Simulation summary

monoclinic BeP2O6 (C2/c, monoclinic)
functional: r2SCAN+rVV10
D_calc: 2.27 g/cm³
atomisation energy per atom: 5.62 eV atom⁻¹

rhombohedral Pb2FeSbO6 (R3, rhombohedral)
functional: r²SCAN
magnetization M: 0.00 μ_B/atom

antiperovskite Co3ZnC
functional: r²SCAN
D_calc: 8.17 g/cm³
N(E_F): 0.429 per eV per atom

orthorhombic BaFe2S3 (Cmcm, orthorhombic)
functional: r²SCAN
bulk elastic modulus: 40 GPa

rhombohedral LaNi8 (R-3m, rhombohedral)
functional: r²SCAN
D_calc: 8.59 g/cm³
energy relative to the most stable decomposition products: 119 meV per atom
atomisation energy per atom: 4.61 eV atom⁻¹
N(E_F): 0.84 per eV per atom

CsHo3Te5 (Pnma)
functional: r2SCAN+rVV10
remark: 4f moments left out
magnetization M: 0.00 μ_B/atom

orthorhombic CeBeN2 (Cmcm, orthorhombic)
functional: r²SCAN
formation energy per atom: -1.42 eV atom⁻¹

tetragonal ordered Hf1.5Ti0.5ReNi (P-4m2, tetragonal)
functional: r²SCAN
formation energy per atom: -0.40 eV atom⁻¹

MnP-type RuP
functional: r²SCAN
cell volume per atom: 13.5 A^3/atom

tetragonal BaPdGaGe2 (I4mm, tetragonal)
functional: r²SCAN
cell volume per atom: 21.9 A^3/atom

tetragonal CsInBr4 (I4_1/a, tetragonal)
functional: r2SCAN+rVV10
D_calc: 3.93 g/cm³
energy relative to the most stable decomposition products: 51 meV per atom
atomisation energy per atom: 2.93 eV atom⁻¹

monoclinic SmTl9 (C2/m, monoclinic)
functional: r²SCAN
remark: 4f moments left out
magnetization M: 0.00 μ_B/atom

monoclinic NaClO2 (C2/c, monoclinic)
functional: HSE
calculated E_gap: 4.30 eV

orthorhombic CsCuHfSe3 (Cmcm, orthorhombic)
functional: GGA-PBE
D_calc: 6.21 g/cm³
energy relative to the most stable decomposition products: -54 meV per atom
atomisation energy per atom: 4.21 eV atom⁻¹

rhombohedral Li7N2F (R-3m, rhombohedral)
functional: r²SCAN
formation energy per atom: -0.92 eV atom⁻¹

hexagonal Mo3Ru3As2P (P-62m, hexagonal)
functional: the learned potential PET-MAD, at its own relaxed structure and not DFT's
volume V after geometry optimisation with a machine-learned force field: 14.24 A^3/atom
formation energy from a machine learning potential at its own optimized geometries: -0.237 eV atom⁻¹
MLIP energy above competing phases (MLIP-relaxed structures): 114 meV per atom